We ran rev-vdW-DF2//r2SCAN+rVV10 on the reaction Ru(EtCp)2 → C14H17Ru* + H* (by C-H scission, on the surface's metal atoms; Ru(EtCp)2 = bis(ethylcyclopentadienyl)ruthenium) at a full inhibitor layer of butylamine (bound by BuNH2 → C4H10N* + ½ H2; 5.6 per nm²) on bare (100) face of TiN (1.78 nm² cell) (remark: not checked against measurements; a higher saddle may lie on the way; from a constrained structure, not a true saddle; other bonds change too) and found that its E$_{TS}$ relative to the separated reactants is 2.55 eV and its ΔE$_{TS}$, inhibited minus uninhibited surface, each at its best site is 2.07 eV.
We ran r²SCAN on the Σ27 (115)[1-10] symmetric tilt grain boundary in bcc Mo and found that its site-to-nucleus distance of the largest interstitial site is 2.25 angstrom.
We ran r2SCAN+rVV10 on one NH3 molecule in low-density amorphous SiO$_{2}$ (at one cell's lowest site, centred 2.32 Å from the nearest atom of the undisturbed glass, closest contact H to O 1.94 Å) (remark: not checked against measurements; the glass is a bond-switching model) and found that its E$_{sol}$ (vs. free gas, < 0 if bound) is -0.68 eV and its vibrational zero-point contribution to the solution energy E$_{sol}$ is 0.17 eV.
When F⁻-induced Si–C bond rupture in Si(OH)$_{2}$F-CH$_{2}$SiH$_{3}$ (a molecular model of SiC or SiCO) in aqueous media (3 further explicit waters, etchant at 1 mol/L, associative path) is calculated with ωB97M-V/C-PCM//B3LYP-D4 (remark: this method missed its lab check; the change with temperature is unreliable), the log10(k$_{Eyring}$/s⁻¹) per bond at 80 °C with 1 mol/L etchant is -8.5.
When a Cr interstitial in α-GeTe (with the pure elements as reservoirs) is calculated with rev-vdW-DF2 with HSE06 band edges (remark: a lower state may be missing; not checked against measurements), the ΔH$_{f}$ (E$_{F}$ = E$_{VBM}$ + E$_{g}$/2) is 1.58 eV and the energetically most favorable charge state, Fermi level halfway between VBM and CBM is 1 e.
We ran ωB97M-V//PBE0-D3(BJ) on gaseous VCl and found that its spin multiplicity of the ground state is 5.
When the gas-phase reaction SiCl3(CH2CH2CH3) + Si(OH)(OSiH3)3 → SiCl2(OH)(CH2CH2CH3) + SiCl(OSiH3)3 (second reactant: a molecular model of a lone silanol; surface modeled: silica) is calculated with ωB97M-V//ωB97X-D3(BJ) (remark: not checked against measurements; part of the path wasn't followed, so the barrier may be higher; a lower saddle may exist), the enthalpy barrier at 298 K with respect to the free reactants on the singlet potential energy surface is 71.3 kJ/mol.
When AuSb2 [Pa-3] (r2SCAN structure) is calculated with r2SCAN + Boltzmann transport with a constant mean free path (remark: this method missed its lab check; the bands' parts of the mean Hall coefficient nearly cancel, so unequal scattering could change even its sign), the single-band carrier concentration at 295 K from the absolute value of the mean R$_{H}$ is 5.86 ×10²² cm⁻³ and the Hall mobility per nm of mean free path at 295 K is 0.640 cm² V⁻¹ s⁻¹.
When GaN, layered hexagonal, buckling suppressed by constraint, Sc dopant on 25% of cation sites (clamped to the wurtzite phase's (0001) plane at 0% biaxial strain, one quasi-random Ga36Sc12N48 cell) is calculated with HSE06 on r2SCAN+rVV10 geometries (remark: not checked against measurements), the total energy difference with respect to the wurtzite-phase film is 392.2 meV per formula unit.
We ran transition-state theory on HSE06-D3(BJ)//r2SCAN+rVV10 on the reaction Si-H* + HfCp2Cl2 → Si-Cl* + HfH(C5H5)2Cl (HfCp2Cl2 = dichlorobis(cyclopentadienyl)hafnium) on H-passivated Si(100)-2×1 with each dimer atom bonded to one H (1.18 nm² cell, gas at 10 Pa) (remark: not checked against measurements) and found that its common logarithm of k$_{des}$ in s⁻¹ for the volatile product at 250 °C is 12.8.
We ran rev-vdW-DF2//r2SCAN+rVV10 on the reaction O-H* + O-SiH2(NHtBu)* → (O)2SiH2* + tBuNH2 (later ligand exchange; following O-H* + SiH2(NHtBu)2 → O-SiH2(NHtBu)* + tBuNH2; the grafted Si is bonded to one O of the surface) on OH-terminated α-Al$_{2}$O$_{3}$(0001) with a bridging-OH coverage of 15.3 per nm² (1.37 nm² cell) (remark: r2SCAN+rVV10 missed its lab check on barriers; a higher saddle may lie on the way) and found that its activation barrier is 0.79 eV.
When Bi substituting for Ge in GeSi$_{3}$ [P$\bar{4}$m2] (an ordered alloy) is calculated with HSE06, the shortest Bi–Si bond length, q = +1 is 2.60 angstrom, the Δr(Bi) from the lattice site, q = +1 is 0.01 angstrom, the shortest Bi–Si bond length, q = 0 is 2.63 angstrom and the Δr(Bi) from the lattice site, q = 0 is 0.05 angstrom.
When a Si atom (in C2H6Si; bonded to 2 C, and to 2 Ru of the surface) of reacted SiMe3Cl (split into C2H6Si (on Ru), CH3 (on Ru) and Cl (on Al and Ru)) on bare (110) face of RuAl (coverage 1.00 per nm²) is calculated with RPBE ΔSCF on r2SCAN+rVV10 geometries (remark: its lab check passed, but had no case like this; other products may be lower), the Si 2p3/2 BE (vs. E$_{F}$, one-point calibration to experiment) is 99.17 eV.
We ran one-shot HSE06 on r2SCAN+rVV10 orbitals and geometries on a free-standing (10-11) film of 6 cation layers cut from hexagonal (P-3m1) La2O3 (indexed on a 3.9 × 3.9 × 6.1 Å cell, bare) (remark: not checked against measurements) and found that its surface formation energy (mean of both faces) is 1.2 J/m2 and its energy relative to the bulk hexagonal (P-3m1) phase is 341.7 meV per cation.
When CH$_{3}$F_ads → CH$_{3}$_ads + F_ads on silicon-terminated NiSi$_{2}$(111) is calculated with RPBE//rev-vdW-DF2 (remark: not checked against measurements), the surface reaction energy ΔE, each adsorbate in its own cell is -2.52 eV.
We ran LAK on r2SCAN geometries on an O atom (bonded to 3 In and 1 Zn; 3.12 Å from the defect) at an O vacancy holding one H (charge +1; as H on metal; the missing O was bonded to 2 In and 2 Zn; nearest metals Zn at 1.9 Å, In at 2.1 Å, In at 2.3 Å, Zn at 2.9 Å and Zn at 3.5 Å) in In-Zn-O in the amorphous phase (In:Zn at. ratio 1:2) (remark: such values missed their lab check; a learned potential made the glass) and found that its ¹⁷O QCC (C_Q) is 1.90 MHz.
When TiSi$_{2}$ (titanium silicide) [Fddd] (stoichiometric crystal, with a the shortest axis and c the longest) is calculated with PBEsol + transition-state theory with r2SCAN vibrations (remark: the same calculation in r2SCAN missed its lab check on diffusion in compounds; leaves out a mechanism that could be faster; a lower path may exist), the E$_{a}$ of the net-transport (non-tracer) diffusivity of Ti along b at 300 °C is 5.15 eV, the base-10 logarithm of the net-transport diffusion coefficient of titanium along [010], as distinct from its tracer value, in cm²/s at 100 °C is -67.8, the base-10 logarithm of the net-transport diffusion coefficient of titanium along [010], as distinct from its tracer value, in cm²/s at 300 °C is -43.6 and the base-10 logarithm of the net-transport diffusion coefficient of titanium along [010], as distinct from its tracer value, in cm²/s at 400 °C is -36.8.
We ran r2SCAN+rVV10 on the tetragonal (P42/nmc) phase of ZrO$_{2}$ doped with Tm on 18.8% of cation sites, with 4.69% of the O sites vacant for charge compensation (stress-free, one quasi-random Zr26Tm6O61 cell) (remark: nearer to cubic than to tetragonal) and found that its mean Born charge of thulium is 3.95 e, its mean Born charge of zirconium is 5.35 e and its mean Born charge of oxygen is -2.67 e.
We ran HSE06 on r2SCAN geometries on an O atom (bonded to 4 In; 3.53 Å from the defect) at interstitial H (charge +1; as a hydroxyl; nearest metals Zn at 2.5 Å, In at 2.7 Å, Ga at 3.2 Å, Ga at 3.4 Å and Zn at 3.5 Å) in reduced-density amorphous InGaZnO$_{4}$ (ρ = 5.24 g cm⁻³) (remark: such values missed their lab check; a learned potential made the glass) and found that its ¹⁷O QCC (C_Q) is 2.28 MHz.
We ran r²SCAN on B substituting for Y in YAG (Y$_{3}$Al$_{5}$O$_{12}$) [Ia$\bar{3}$d] and found that its shortest B–O bond length, q = +1 is 1.39 angstrom, its Δr(B) from the lattice site, q = +1 is 1.51 angstrom, its shortest B–O bond length, q = 0 is 1.39 angstrom, its Δr(B) from the lattice site, q = 0 is 1.53 angstrom, its shortest B–O bond length, q = -1 is 1.52 angstrom and its Δr(B) from the lattice site, q = -1 is 1.19 angstrom.
When a primary knock-on oxygen atom in HfO$_{2}$ (hafnium oxide) (monoclinic baddeleyite structure, axes a < b < c, β = 99°, bonded to 3 Hf, 192-atom cell at 0 K, kicked along [-1 -0.35 0.36], 68° from pointing at a bonded neighbour, on a line that passes 0.8 Å from the Hf atom 3.5 Å ahead, one trajectory after a recoil of 35.7 eV) is calculated with r2SCAN molecular dynamics, the PKA kinetic energy at t = 312.26 fs is 0.05 eV and the PKA kinetic energy at t = 469.75 fs is 0.03 eV.
When an ordered monolayer of the thiol C6HF5S (R-SH → RS* + H*, R = pentafluorophenyl, H* on a surface anion) on clean (111) facet of Cu$_{2}$O (2.15 molecules per nm², 2 per cell) is calculated with optB88-vdW on rev-vdW-DF2 geometries (remark: this kind of calculation missed its lab check; such changes were mostly too negative; a non-stoichiometric surface may be more stable; includes a rearrangement of the surface), the coating-induced work function change Δφ from the vacuum level shift under flat-band conditions is -0.07 eV.
We ran r2SCAN molecular dynamics on the recoil ejection of OH from the surface of Si$_{3}$N$_{4}$(0001) (β phase, OH coverage: 6.0 nm⁻², NH coverage: 6.0 nm⁻²) (kick along the outward normal to the group OH as a whole, which has 1 O-Si bond to the surface and whose O is outermost, 1.50 nm² cell at 0 K, one trajectory after a recoil of 7.048 eV) and found that its net restoring force F acting on the recoiling OH at 6.14 fs is 4.11 eV/Å, its net restoring force F acting on the recoiling OH at 12.84 fs is 3.68 eV/Å, its net restoring force F acting on the recoiling OH at 22.07 fs is 2.80 eV/Å, its net restoring force F acting on the recoiling OH at 35.57 fs is 1.14 eV/Å and its net restoring force F acting on the recoiling OH at 52.07 fs is 0.45 eV/Å.
We ran ωB97X-D3(BJ) on gaseous NbBr3⁻ (quartet, anion of: niobium tribromide) and found that its r(Nb-Br) (center to ligand) is 2.530 angstrom and its θ_Br-Nb-Br is 120 degrees.
When the etch step (*Ge)3GeH + CF2(g) → (*Ge)2GeH-CF2-*Ge (CF2 inserting into the Ge-Ge back bond) on Ge(111) with a monolayer of H (one on each outermost Ge atom) (1.25 nm² cell) is calculated with rev-vdW-DF2//r2SCAN+rVV10 (remark: not checked against measurements), the energy change on adsorption of the intact reactant (negative if bound) is -0.14 eV and the E(product) − E(separated reactants) is -0.83 eV.
When an isolated system of one neutral phosphorus atom and one neutral rhenium atom (lowest electronic state found, relative to the separate atoms) is calculated with scalar-relativistic Hartree-Fock (remark: not checked against measurements), the energy relative to the separated atoms at R = 0.25 Å is 10428.4 eV, the energy relative to the separated atoms at R = 0.3 Å is 6650.4 eV, the energy relative to the separated atoms at R = 0.35 Å is 4456.1 eV, the energy relative to the separated atoms at R = 0.4 Å is 3098.3 eV, the energy relative to the separated atoms at R = 0.45 Å is 2195.4 eV and the energy relative to the separated atoms at R = 0.5 Å is 1579.5 eV.
When a F interstitial in 4H-SiC (4H polytype, charge -1, atom: F with 3 Si at 1.87 Å and 6 C at 2.26 to 2.29 Å, part of the defect) is calculated with r2SCAN ΔSCF (remark: such values missed their lab check, which had only other elements), the F 1s binding energy minus that of fluorine substituting for carbon in charge state +1 is -2.73 eV, the initial-state F 1s binding-energy shift with respect to the F_C defect with charge +1 is -2.83 eV and the final-state contribution to the F 1s core-level shift relative to F on the C site in charge state +1 is 0.10 eV.
We ran r²SCAN on orthorhombic PdGe (r2SCAN structure, axes b < a < c) and found that its ⟨v$_{F}$⟩ is 8.24 ×10⁵ m/s.
We ran B2GP-PLYP-D3(BJ)//ωB97X-D3(BJ) on the gas-phase dissociative ionization e⁻ + VBr → V + Br⁺ + 2 e⁻ (remark: not checked against measurements; includes a large, rough spin-orbit shift; a ground state's spin is unsure) and found that its 0 K thermochemical limit for the reaction is 15.26 eV.
We ran HISS on a C interstitial in w-AlN (net spin 0 μB at charge +2 and 1 μB at charge +1, in a metastable form at charge +2) (remark: such values missed their lab check) and found that its vertical photoluminescence energy for electron capture at charge +2 is 2.49 eV, its Franck-Condon photoionization energy for electron release from charge +1 is 5.69 eV, its E$_{em}$ for hole capture at q = +1 (vertical, if radiative) is 0.93 eV and its vertical optical transition energy for hole ionization at q = +2 is 4.13 eV.
We ran RPBE//r2SCAN+rVV10 on the reaction PH3(g) → PH2* + H* (dissociative adsorption; PH2 goes to the Ga atom and H to the Ge atom) at the two atoms of one dimer (bare Ge and bare Ga) on 2×1-reconstructed clean Ge(001) (2.56 nm² cell) (remark: not checked against measurements) and found that its energy of the product relative to the separated reactants is -0.53 eV.
When the gas-phase reaction Sn(NEtMe)4 → SnH(NEtMe)3 + MeN=CHMe is calculated with transition-state theory on ωB97M-V//PBE0-D3(BJ) (remark: not checked against measurements), the log10 of the high-pressure-limit rate constant in s⁻¹ at 200 °C is -11.5, the log10 of the high-pressure-limit rate constant in s⁻¹ at 300 °C is -7.2 and the log10 of the high-pressure-limit rate constant in s⁻¹ at 400 °C is -4.1.